DD-PBE0 on HSE06 geometries gives the point defect Be_C in C (Fd-3m, cubic) (charge +1, spin 3/2, about Td symmetry, nucleus: C with 4 C at 1.51 to 1.55 Å, 2.53 Å from the atom with the most spin, mean of 12 alike) an isotropic ¹³C hyperfine coupling a of -1.76 MHz, an axial ¹³C hyperfine coupling b (A∥ = a + 2b) of 1.24 MHz and a net spin on the atom (in its Voronoi cell) of 0.026 electrons.
r2SCAN on HSE06 geometries gives the (Sc_Si–Mg_Si) defect complex in 4H-SiC (P6_3mc, hexagonal) (4H polytype, charge +1, spin 2, on the hexagonal site of Si and the quasi-cubic site of Si, about Cs symmetry, nucleus: C with 3 Si at 1.86 to 1.88 Å and 1 Sc at 2.16 Å, with the most spin) (remark: the ground state is unsure; in a test radical the isotropic part was over 25% off the all-electron value) an isotropic ¹³C hyperfine coupling a of 24.5 MHz and an axial ¹³C hyperfine coupling b (A∥ = a + 2b) of 13.6 MHz.